Simulation summary

With MACE-MPA-0 (machine-learned potential), we obtain for Pt₂Th (Fd-3m, cubic) (at the lattice parameters of ThIr₂) a longitudinal speed of sound in a polycrystal of 4.057 km/s, a transverse speed of sound in a polycrystal of 1.789 km/s and an elastic Debye temperature of 225.0 K.
With DFT (PBE), we obtain for Al₄P₂AsSb (Cm, monoclinic) a longitudinal speed of sound in a polycrystal of 6.125 km/s, a transverse speed of sound in a polycrystal of 3.501 km/s and an elastic Debye temperature of 403.7 K.
Calculations on fluorite-type In₂Au with CHGNet 0.3.0 (machine-learned potential) yield a longitudinal speed of sound in a polycrystal of 2.179 km/s, a transverse speed of sound in a polycrystal of 0.566 km/s and an elastic Debye temperature of 65.83 K. In experiments on it, the Debye temperature is 187 K.
With MACE-MPA-0 (machine-learned potential), we obtain for SnLaLi₂ (Fm-3m, cubic) a longitudinal speed of sound in a polycrystal of 4.388 km/s, a transverse speed of sound in a polycrystal of 2.640 km/s and an elastic Debye temperature of 312.8 K.
Calculations on titanium(III) nitride with PET-MAD-S 1.6 (machine-learned potential) yield a longitudinal speed of sound in a polycrystal of 9.208 km/s, a transverse speed of sound in a polycrystal of 5.334 km/s and an elastic Debye temperature of 831.2 K. When it is measured, the longitudinal speed of sound is 9.4 km/s (Brillouin scattering), the transverse speed of sound is 5.72 km/s (Brillouin scattering) and the Debye temperature is 650 K.
With PET-MAD-S 1.6 (machine-learned potential), we obtain for Pt₂Ba (Fd-3m, cubic) a longitudinal speed of sound in a polycrystal of 3.454 km/s, a transverse speed of sound in a polycrystal of 1.703 km/s and an elastic Debye temperature of 205.4 K.
Calculations on PbY₃C (Pm-3m, cubic) with PET-MAD-S 1.6 (machine-learned potential) yield a longitudinal speed of sound in a polycrystal of 4.823 km/s, a transverse speed of sound in a polycrystal of 2.923 km/s and an elastic Debye temperature of 334.8 K.
Calculations on PbLiH₃ (Pm-3m, cubic) (at the lattice parameters of LiBaH₃) with PET-MAD-S 1.6 (machine-learned potential) yield a longitudinal speed of sound in a polycrystal of 2.890 km/s, a transverse speed of sound in a polycrystal of 1.796 km/s and an elastic Debye temperature of 252.7 K.
Calculations on normal spinel magnesium orthostannate with MACE-MPA-0 (machine-learned potential) yield a longitudinal speed of sound in a polycrystal of 7.103 km/s, a transverse speed of sound in a polycrystal of 3.789 km/s and an elastic Debye temperature of 556.3 K. Experiment gives it a longitudinal speed of sound of 6.83 km/s (spinel, polycrystal) and a transverse speed of sound of 3.91 km/s (spinel, polycrystal).
Calculations on rock-salt GeSe (Fm-3m) with DFT (PBE) yield a longitudinal speed of sound in a polycrystal of 4.581 km/s, a transverse speed of sound in a polycrystal of 2.818 km/s and an elastic Debye temperature of 326.9 K.
With MACE-MPA-0 (machine-learned potential), we obtain for Pt₃Li (Pm-3m, cubic) a longitudinal speed of sound in a polycrystal of 4.019 km/s, a transverse speed of sound in a polycrystal of 2.136 km/s and an elastic Debye temperature of 292.1 K.
Calculations on PtPdSi (F-43m) with PET-OMat-S (machine-learned potential) yield a longitudinal speed of sound in a polycrystal of 4.343 km/s, a transverse speed of sound in a polycrystal of 1.740 km/s and an elastic Debye temperature of 234.4 K.
Calculations on rock-salt columbium carbide (Fm-3m, cubic) with SevenNet-0 (machine-learned potential) yield a longitudinal speed of sound in a polycrystal of 7.905 km/s, a transverse speed of sound in a polycrystal of 4.220 km/s and an elastic Debye temperature of 623.1 K. As measured, it has a Debye temperature of 740 K (NaCl type, from elastic constants).
With DFT (PBE), we obtain for Cu₃Ni (Pm-3m, cubic) a longitudinal speed of sound in a polycrystal of 4.986 km/s, a transverse speed of sound in a polycrystal of 2.391 km/s and an elastic Debye temperature of 353.0 K.
With PET-MAD-S 1.6 (machine-learned potential), we obtain for AgKSiF₆ (F-43m, cubic) a longitudinal speed of sound in a polycrystal of 4.371 km/s, a transverse speed of sound in a polycrystal of 1.834 km/s and an elastic Debye temperature of 248.4 K.
With DFT (PBE), we obtain for CdO (Fm-3m) a longitudinal speed of sound in a polycrystal of 4.894 km/s, a transverse speed of sound in a polycrystal of 2.402 km/s and an elastic Debye temperature of 335.8 K. In experiments on it, the Debye temperature is 415 K (cubic).
Calculations on LaIn3 (Pm-3m) with DFT (PBEsol) yield a longitudinal speed of sound in a polycrystal of 3.676 km/s, a transverse speed of sound in a polycrystal of 2.081 km/s and an elastic Debye temperature of 233.0 K. Experiment gives it a Debye temperature of 170 K (AuCu3 type, calorimetric, fit to heat capacity over 7-300 K).
Calculations on CsCl-type RuAl (at the lattice parameters of TiRu) with PET-OMat-S (machine-learned potential) yield a longitudinal speed of sound in a polycrystal of 5.783 km/s, a transverse speed of sound in a polycrystal of 3.222 km/s and an elastic Debye temperature of 436.8 K.
Calculations on ordered Ge₀.₅Sn₀.₅ (Fm-3m, cubic) with GFN1-xTB (tight binding) yield a longitudinal speed of sound in a polycrystal of 4.083 km/s, a transverse speed of sound in a polycrystal of 1.762 km/s and an elastic Debye temperature of 215.3 K.
Calculations on AgRbF₃ (Pm-3m, cubic) (starting from the Pm-3m structure) with SevenNet-0 (machine-learned potential) yield a longitudinal speed of sound in a polycrystal of 3.503 km/s, a transverse speed of sound in a polycrystal of 1.627 km/s and an elastic Debye temperature of 210.5 K.
With DFT (r2SCAN), we obtain for ordered Ga₀.₅Al₀.₅N (P3m1, trigonal) a longitudinal speed of sound in a polycrystal of 8.797 km/s, a transverse speed of sound in a polycrystal of 5.076 km/s and an elastic Debye temperature of 756.8 K.
With SevenNet-0 (machine-learned potential), we obtain for ZrRbCsCl₆ (F-43m, cubic) a longitudinal speed of sound in a polycrystal of 2.125 km/s, a transverse speed of sound in a polycrystal of 1.018 km/s and an elastic Debye temperature of 106.0 K.
Calculations on BiFeV (F-43m, cubic) with PET-OMat-S (machine-learned potential) yield a longitudinal speed of sound in a polycrystal of 4.215 km/s, a transverse speed of sound in a polycrystal of 1.593 km/s and an elastic Debye temperature of 207.4 K.
Calculations on MgCdGa4O8 (F-43m) with MACE-MPA-0 (machine-learned potential) yield a longitudinal speed of sound in a polycrystal of 6.466 km/s, a transverse speed of sound in a polycrystal of 3.307 km/s and an elastic Debye temperature of 490.9 K.
Calculations on scandium(III) nitride (Fm-3m, cubic) (at the lattice parameters of InN) with WC yield a longitudinal speed of sound in a polycrystal of 8.490 km/s, a transverse speed of sound in a polycrystal of 5.463 km/s and an elastic Debye temperature of 768.2 K. Experimentally, unstrained ScN (Fm-3m) has a Debye temperature of 721 K.
Calculations on AlNb₆P (Pm-3, cubic) with PET-OMAD-S (machine-learned potential) yield a longitudinal speed of sound in a polycrystal of 5.555 km/s, a transverse speed of sound in a polycrystal of 2.883 km/s and an elastic Debye temperature of 378.7 K.
Calculations on osmium(IV) sulfide (Pa-3, cubic) (at the lattice parameters of FeS₂) with PET-MAD-S 1.6 (machine-learned potential) yield a longitudinal speed of sound in a polycrystal of 7.234 km/s, a transverse speed of sound in a polycrystal of 4.054 km/s and an elastic Debye temperature of 569.5 K.
With DFT (PBEsol), we obtain for Al₂InAsP₂ (Cm, monoclinic) a longitudinal speed of sound in a polycrystal of 5.843 km/s, a transverse speed of sound in a polycrystal of 3.230 km/s and an elastic Debye temperature of 378.2 K.
With SevenNet-0 (machine-learned potential), we obtain for CsCl-type InRh (Pm-3m, cubic) a longitudinal speed of sound in a polycrystal of 4.436 km/s, a transverse speed of sound in a polycrystal of 1.900 km/s and an elastic Debye temperature of 248.4 K.
With CHGNet 0.3.0 (machine-learned potential), we obtain for zinc-blende magnesium telluride a longitudinal speed of sound in a polycrystal of 4.198 km/s, a transverse speed of sound in a polycrystal of 1.219 km/s and an elastic Debye temperature of 127.1 K.
With MACE-MPA-0 (machine-learned potential), we obtain for InFe₂Tm (Fm-3m, cubic) a longitudinal speed of sound in a polycrystal of 3.498 km/s, a transverse speed of sound in a polycrystal of 1.684 km/s and an elastic Debye temperature of 216.1 K.
Calculations on CdSr₃F₈ (Pm-3m, cubic) with PET-MAD-S 1.6 (machine-learned potential) yield a longitudinal speed of sound in a polycrystal of 5.089 km/s, a transverse speed of sound in a polycrystal of 2.580 km/s and an elastic Debye temperature of 346.3 K.